crystal; space group; case; method; result
CsLaSeTe; R3m, rhombohedral; -; SevenNet-0 (machine-learned potential); bulk modulus B 26 GPa
ZnSc4As4S; R3m, rhombohedral; -; DFT (PBEsol); cell volume per atom 26 Å3/atom
Zr3Fe2Cu; Cmmm, orthorhombic; under biaxial strain of -1% in the (001) plane; DFT (PBEsol); cell volume per atom 16 Å3/atom
Ta3PbC; Cmcm, orthorhombic; -; SOGGA11; cell volume per atom 18 Å3/atom
MgLuPd4In2; R-3m, rhombohedral; [0001] axis strained uniaxially by -0.75%; v2-sregTM; near-Fermi-level density of states (DOS, window half-width ≈ 0.2 eV) 0.366 states/eV per atom
ScTi2MnO6; R3; -; r2SCAN meta-GGA; cell volume per atom 11 Å3/atom
V2MoTe6; C2/m, monoclinic; [100] axis strained uniaxially by +1.5%; optB86b-vdW; near-Fermi-level density of states (DOS, window half-width ≈ 0.2 eV) 0.424 states/eV per atom
Ti4Al3; P6/mmm, hexagonal; [11-20] axis strained uniaxially by +2%; DFT (PBEsol); cell volume per atom 16 Å3/atom
Mg2HgBeTe4; P3m1, trigonal; -; SCAN; enthalpy of formation -0.6 eV/atom
Pb4CaTe5; R-3m, rhombohedral; -; SevenNet-l3i5 (machine-learned potential); "elastic tensor component C44 30.46 GPa; ν_VRH 0.265; polycrystalline longitudinal sound velocity 2.971 km/s; transverse elastic wave velocity in the polycrystal 1.680 km/s; elastic Debye temperature θD 169.8 K"
Pd6CoAl2; Fmmm; -; WC; total magnetic moment per atom 0.2 Bohr magnetons per atom
NbMoCu3Al3; Pmm2, orthorhombic; -; HSE12; theoretical VBM–CBM gap 0.0 eV